DFT results

amorphous phase of In-Ga-Zn-O with 1:1:2 cation stoichiometry, O atom (bonded to 1 In, 2 Ga and 1 Zn at 1.86 to 2.39 Å), defect-free, quenched sample 1; r²SCAN (remark: such values missed their lab check; a learned potential made the glass); ¹⁷O QCC (C_Q): -2.70 MHz; quadrupolar asymmetry: 0.88
amorphous InGaZnO4, O atom (bonded to 1 In, 1 Ga and 2 Zn; to 1 In, 1 Ga and 1 Zn without the defect; 3.78 Å from the defect) at an O vacancy (charge +2; the missing O was bonded to 1 Ga and 2 Zn; nearest metals Zn at 1.9 Å, Ga at 2.1 Å, Zn at 2.6 Å, Zn at 2.8 Å and Zn at 3.3 Å); r²SCAN (remark: such values missed their lab check; a learned potential made the glass); ¹⁷O QCC (C_Q): 3.84 MHz; quadrupolar asymmetry: 0.35
amorphous phase of In-Ga-Zn-O with 2:1:1 cation stoichiometry, O atom (bonded to 1 In and 2 Zn at 1.92 to 2.08 Å), defect-free, quenched sample 2; r²SCAN with semicore states (remark: such values missed their lab check; a learned potential made the glass); ¹⁷O QCC (C_Q): 2.63 MHz
amorphous phase of In-Ga-Zn-O with 4:1:1 cation stoichiometry, O atom (bonded to 3 In; 3.24 Å from the defect) at an O vacancy holding two H (charge 0; as two H on metals; the missing O was bonded to 4 In; nearest metals In at 2.2 Å, In at 2.2 Å, In at 2.2 Å, In at 2.3 Å and In at 3.7 Å); r²SCAN (remark: such values missed their lab check; a learned potential made the glass; includes a lasting rearrangement of the glass); ¹⁷O QCC (C_Q): 5.99 MHz; quadrupolar asymmetry: 0.27
amorphous Ga-Zn oxide (Ga:Zn = 1:2), O atom (bonded to 2 Ga and 2 Zn; 3.33 Å from the defect) at an O vacancy (charge 0; the missing O was bonded to 1 Ga and 2 Zn; nearest metals Zn at 1.4 Å, Ga at 1.5 Å, Zn at 2.2 Å, Ga at 3.2 Å and Ga at 3.5 Å); HSE06 on r²SCAN geometries (remark: such values missed their lab check; a learned potential made the glass); ¹⁷O QCC (C_Q): 3.80 MHz
amorphous indium gallium oxide with an atomic In:Ga ratio of 3:1, O atom (bonded to 4 In; 3.49 Å from the defect) at interstitial H (charge -1; as H on metal; nearest metals In at 1.8 Å, In at 2.1 Å, In at 3.1 Å, In at 3.5 Å and In at 3.7 Å); r²SCAN (remark: such values missed their lab check; a learned potential made the glass; usually not the lowest form at this charge); ¹⁷O QCC (C_Q): 1.60 MHz; quadrupolar asymmetry: 0.87
amorphous indium gallium oxide with an atomic In:Ga ratio of 1:5, O atom (bonded to 1 In and 2 Ga; 3.44 Å from the defect) at an O vacancy holding one H (charge +1; as H on metal; the missing O was bonded to 1 In and 2 Ga; nearest metals Ga at 1.8 Å, In at 2.2 Å, Ga at 2.3 Å, Ga at 3.4 Å and Ga at 3.7 Å); LAK on r²SCAN geometries (remark: such values missed their lab check; a learned potential made the glass); ¹⁷O QCC (C_Q): 4.34 MHz
In2O3 (amorphous), O atom (bonded to 3 In; to 4 In without the defect; 1.65 Å from the defect) at interstitial H (charge -1; as a hydroxyl; nearest metals In at 2.3 Å, In at 2.6 Å, In at 2.7 Å, In at 2.8 Å and In at 3.0 Å); r²SCAN (remark: such values missed their lab check; a learned potential made the glass; it may ionize in a larger cell; metals trap two of the electrons, and in HSE06 such forms are almost never as stable as charge +1; includes a lasting rearrangement of the glass); ¹⁷O QCC (C_Q): 2.37 MHz; quadrupolar asymmetry: 0.63
amorphous phase of In-Ga-Zn-O with 1:3:6 cation stoichiometry, O atom (of a hydroxyl; neighbours Zn at 1.94 Å (which has 4 O), Zn at 2.07 Å (3 O), Ga at 2.34 Å (5 O); H at 0.979 Å; 0.98 Å from the defect) at interstitial H (charge -1; as a hydroxyl; nearest metals Zn at 2.4 Å, Zn at 2.5 Å, Ga at 2.8 Å, Ga at 2.9 Å and Zn at 2.9 Å); r²SCAN (remark: such values missed their lab check; a learned potential made the glass; it may ionize in a larger cell; metals trap two of the electrons, and in HSE06 such forms are almost never as stable as charge +1); ¹⁷O QCC (C_Q): -5.16 MHz; quadrupolar asymmetry: 0.51
amorphous phase of In-Ga-Zn-O with 1:2:1 cation stoichiometry, O atom (bonded to 2 In and 1 Ga; 3.60 Å from the defect) at interstitial H (charge -1; as a hydroxyl; nearest metals In at 2.6 Å, Ga at 2.6 Å, In at 2.6 Å, Ga at 2.9 Å and Ga at 3.3 Å); r²SCAN (remark: such values missed their lab check; a learned potential made the glass; metals trap two of the electrons, and in HSE06 such forms are almost never as stable as charge +1; includes a lasting rearrangement of the glass); ¹⁷O QCC (C_Q): 5.53 MHz; quadrupolar asymmetry: 0.71
amorphous phase of In-Ga-Zn-O with 2:2:1 cation stoichiometry, O atom (bonded to 2 In, 1 Ga and 1 Zn at 1.88 to 2.25 Å), defect-free, quenched sample 2; LAK on r²SCAN geometries (remark: such values missed their lab check; a learned potential made the glass); ¹⁷O QCC (C_Q): 1.61 MHz
amorphous phase of In-Ga-Zn-O with 1:3:2 cation stoichiometry, O atom (bonded to 2 Ga and 1 Zn; 3.96 Å from the defect) at an O vacancy (charge +2; the missing O was bonded to 1 In, 1 Ga and 2 Zn; nearest metals In at 2.4 Å, Zn at 2.5 Å, Zn at 2.8 Å, Ga at 3.0 Å and Ga at 3.3 Å); HSE06 on r²SCAN geometries (remark: such values missed their lab check; a learned potential made the glass); ¹⁷O QCC (C_Q): 6.16 MHz
amorphous phase of In-Ga-Zn-O with 3:1:2 cation stoichiometry, O atom (bonded to 1 In, 1 Ga and 1 Zn; to 2 In and 1 Ga without the defect; 3.16 Å from the defect) at interstitial H (charge -1; as H on metal; nearest metals Ga at 1.6 Å, Zn at 2.1 Å, In at 3.1 Å, Zn at 3.2 Å and In at 3.3 Å); LAK on r²SCAN geometries (remark: such values missed their lab check; a learned potential made the glass; usually not the lowest form at this charge; includes a lasting rearrangement of the glass); ¹⁷O QCC (C_Q): -3.77 MHz
amorphous In-Ga-Zn oxide (In:Ga:Zn = 5:1:3), O atom (bonded to 2 In and 2 Zn; 3.54 Å from the defect) at an O vacancy holding one H (charge -1; as H on metal; the missing O was bonded to 2 In, 1 Ga and 1 Zn; nearest metals In at 1.8 Å, In at 1.9 Å, In at 2.7 Å, In at 3.3 Å and Ga at 3.6 Å); r²SCAN (remark: such values missed their lab check; a learned potential made the glass; it may ionize in a larger cell; metals trap two of the electrons, and in HSE06 such forms are almost never as stable as charge +1); ¹⁷O QCC (C_Q): -2.25 MHz; quadrupolar asymmetry: 0.80
amorphous indium gallium oxide with an atomic In:Ga ratio of 1:1, O atom (bonded to 1 In and 2 Ga at 1.85 to 2.09 Å), defect-free, quenched sample 3; r²SCAN with semicore states (remark: such values missed their lab check; a learned potential made the glass); ¹⁷O QCC (C_Q): 6.09 MHz
amorphous indium zinc oxide with an atomic In:Zn ratio of 1:1, O atom (bonded to 2 In and 2 Zn; 2.78 Å from the defect) at interstitial H (charge +1; as a hydroxyl; nearest metals Zn at 2.3 Å, Zn at 2.5 Å, In at 2.7 Å, Zn at 2.7 Å and In at 2.9 Å); LAK on r²SCAN geometries (remark: such values missed their lab check; a learned potential made the glass; includes a lasting rearrangement of the glass); ¹⁷O QCC (C_Q): -1.44 MHz
amorphous In-Zn oxide (In:Zn = 1:2), O atom (bonded to 1 In and 3 Zn; 3.28 Å from the defect) at an O vacancy (charge +2; the missing O was bonded to 2 In and 2 Zn; nearest metals In at 2.2 Å, Zn at 2.3 Å, Zn at 2.4 Å, In at 2.6 Å and Zn at 3.4 Å); HSE06 on r²SCAN geometries (remark: such values missed their lab check; a learned potential made the glass; includes a lasting rearrangement of the glass); ¹⁷O QCC (C_Q): -2.32 MHz
amorphous phase of In-Ga-Zn-O with 4:2:3 cation stoichiometry, O atom (bonded to 2 In and 2 Zn at 1.93 to 2.24 Å), defect-free, quenched sample 2; HSE06 on r²SCAN geometries (remark: such values missed their lab check; a learned potential made the glass; the sign means little, as η is near 1); ¹⁷O QCC (C_Q): -2.18 MHz
amorphous phase of In-Ga-Zn-O with 3:2:1 cation stoichiometry, O atom (neighbours Ga at 1.92 Å (which has 5 O), In at 2.09 Å (5 O), In at 2.16 Å (6 O), In at 2.47 Å (5 O); 3.69 Å from the defect) at an O vacancy (charge +2; the missing O was bonded to 2 In and 2 Ga; nearest metals In at 2.2 Å, Ga at 2.2 Å, Ga at 2.3 Å, In at 2.4 Å and In at 3.0 Å); HSE06 on r²SCAN geometries (remark: such values missed their lab check; a learned potential made the glass; includes a lasting rearrangement of the glass); ¹⁷O QCC (C_Q): 3.32 MHz; quadrupolar asymmetry: 0.62
amorphous indium zinc oxide with an atomic In:Zn ratio of 1:3, O atom (bonded to 2 In and 2 Zn; to 3 In and 2 Zn without the defect; 2.78 Å from the defect) at an O vacancy (charge +2; the missing O was bonded to 1 In and 3 Zn; nearest metals Zn at 2.0 Å, Zn at 2.3 Å, In at 2.6 Å, Zn at 2.7 Å and Zn at 3.3 Å); HSE06 on r²SCAN geometries (remark: such values missed their lab check; a learned potential made the glass); ¹⁷O QCC (C_Q): 2.63 MHz
amorphous phase of In-Ga-Zn-O with 3:1:1 cation stoichiometry, O atom (bonded to 4 In; 3.40 Å from the defect) at interstitial H (charge +1; as a hydroxyl; nearest metals In at 2.5 Å, In at 2.8 Å, In at 2.9 Å, In at 3.1 Å and In at 3.1 Å); LAK on r²SCAN geometries (remark: such values missed their lab check; a learned potential made the glass); ¹⁷O QCC (C_Q): 2.13 MHz
amorphous In-Ga-Zn oxide (In:Ga:Zn = 2:1:2), O atom (bonded to 1 In, 1 Ga and 1 Zn; to 1 In, 1 Ga and 2 Zn without the defect; 3.30 Å from the defect) at interstitial H (charge +1; as a hydroxyl; nearest metals In at 2.5 Å, Ga at 2.7 Å, In at 2.7 Å, In at 2.9 Å and Ga at 2.9 Å); r²SCAN (remark: such values missed their lab check; a learned potential made the glass); ¹⁷O QCC (C_Q): 4.89 MHz; quadrupolar asymmetry: 0.57
amorphous phase of In-Ga-Zn-O with 10:1:1 cation stoichiometry, O atom (bonded to 3 In and 1 Zn; 2.45 Å from the defect) at an O vacancy (charge +2; the missing O was bonded to 3 In and 1 Zn; nearest metals Zn at 2.3 Å, In at 2.3 Å, In at 2.4 Å, In at 2.7 Å and Zn at 3.1 Å); LAK on r²SCAN geometries (remark: such values missed their lab check; a learned potential made the glass); ¹⁷O QCC (C_Q): -3.85 MHz
amorphous gallium zinc oxide with an atomic Ga:Zn ratio of 1:5, O atom (bonded to 1 Ga and 2 Zn; 3.94 Å from the defect) at interstitial H (charge +1; as a hydroxyl; nearest metals Zn at 2.4 Å, Zn at 2.6 Å, Zn at 2.6 Å, Zn at 2.6 Å and Zn at 2.7 Å); LAK on r²SCAN geometries (remark: such values missed their lab check; a learned potential made the glass); ¹⁷O QCC (C_Q): 3.92 MHz